DFT results

monoclinic Sr3Mg2Al4 in C2/m; r2SCAN; density of states at the Fermi level 0.47 per eV per atom
tetragonal HfNbCu2Si4 in P4mm; r2SCAN; density of states at the Fermi level 0.17 per eV per atom
tetragonal In4SbSe3 in I4/mmm; r2SCAN+rVV10; density of states at the Fermi level 0.34 per eV per atom
tetragonal HfZrRh4Zn2 in P4/mmm; r2SCAN; density of states at the Fermi level 0.17 per eV per atom
monoclinic Nb3WMo6 in P21/m; r2SCAN; density of states at the Fermi level 0.43 per eV per atom
tetragonal Ti12CuAl3 in P4/mmm; r2SCAN; density of states at the Fermi level 0.88 per eV per atom
MoFe4Pt5 in P4/mmm; r2SCAN; density of states at the Fermi level 0.58 per eV per atom
orthorhombic Sr3Mg4Pd4 in Immm; r2SCAN; density of states at the Fermi level 0.40 per eV per atom
monoclinic Pd5Pt2Cu5 in C2/m; r2SCAN; density of states at the Fermi level 0.73 per eV per atom
hexagonal Gd3Ag3Ge2Si in P-62m; r2SCAN; density of states at the Fermi level 0.082 per eV per atom
tetragonal CaPdIn6 in P4/mmm; r2SCAN; density of states at the Fermi level 0.32 per eV per atom
orthorhombic NiAl6 in Cmcm; r2SCAN; density of states at the Fermi level 0.40 per eV per atom
Lu6Co30P19 in P-6; r2SCAN; density of states at the Fermi level 0.32 per eV per atom
LaRuSn3 in I4mm; r2SCAN; density of states at the Fermi level 0.40 per eV per atom
Ca2Al3Ge in Pmm2; r2SCAN; density of states at the Fermi level 0.38 per eV per atom
hexagonal Ca3PtSn5 in P-62m; r2SCAN; density of states at the Fermi level 0.37 per eV per atom
URhIn in P-62m; r2SCAN; density of states at the Fermi level 0.99 per eV per atom
tetragonal EuPb in P4/mmm; r2SCAN; density of states at the Fermi level 0.42 per eV per atom
orthorhombic CeBC in P212121; r2SCAN; density of states at the Fermi level 0.61 per eV per atom
orthorhombic V12RuGe3 in Pmmm; r2SCAN; density of states at the Fermi level 0.91 per eV per atom
Sr2Ag2Al in C2/m; r2SCAN; density of states at the Fermi level 0.61 per eV per atom
trigonal NiCuSb2 in P-3m1; r2SCAN; density of states at the Fermi level 0.35 per eV per atom
orthorhombic SrInAl in Pnma; r2SCAN; density of states at the Fermi level 0.21 per eV per atom
rhombohedral AgSnTeSe in R-3m; r2SCAN+rVV10; density of states at the Fermi level 0.29 per eV per atom
monoclinic YZrTe3 in P21/m; r2SCAN+rVV10; density of states at the Fermi level 0.13 per eV per atom
NiTi3S6 in P-31c; r2SCAN; density of states at the Fermi level 0.42 per eV per atom
hexagonal Ca4Rh2CuZn in P-6m2; r2SCAN+rVV10; density of states at the Fermi level 0.66 per eV per atom
Ni2IrGa3 in P4/mmm; r2SCAN; density of states at the Fermi level 0.35 per eV per atom
tetragonal GdTe2 in P4/nmm; r2SCAN+rVV10; density of states at the Fermi level 0.20 per eV per atom
La3Y4Ag in P4/mmm; r2SCAN; density of states at the Fermi level 0.75 per eV per atom
CuHfZrS4 in Imma; r2SCAN; density of states at the Fermi level 0.38 per eV per atom
tetragonal ZrNi2Si2 in I4/mmm; r2SCAN; density of states at the Fermi level 0.51 per eV per atom